Formula; Case; Theory; Remark; Result
HfO2(-111) (monoclinic, clean surface); "N atom (in C2H6N; bonded to 2 C, and to Hf of the surface; N-C 1.47 Å, N-surface Hf 2.14 Å) of the adsorbed product of the step Hf(NMe2)3* → Hf(NMe2)2* + NMe2* (earlier: Hf(NMe2)4 dissociates at its bond to NMe2), surface concentration Γ = 0.76 nm⁻²"; r2SCAN on r2SCAN+rVV10 geometries; the product may have lower forms; "ground-state Bader charge of N -1.29 e; atoms-in-molecules (AIM) charge on N with the core vacancy present and its charge counted -1.21 e; screening electrons gained by the adsorbate with the core hole (Bader count, which overstates charge transfer) 0.27"
α-cristobalite SiO2(101) with a single-silanol density of 4.9 nm⁻²; reaction O-H* + ZnMe2 → O-ZnMe* + CH4 (first ligand exchange), calculated in a cell of 1.63 square nanometers; r2SCAN+rVV10; charges from the smooth valence density; "transition-state Bader charge of the reacting hydrogen atom 0.46 e; transition-state Bader charge of the reacting zinc atom 1.01 e; transition-state Bader charge of the reacting carbon atom -0.42 e"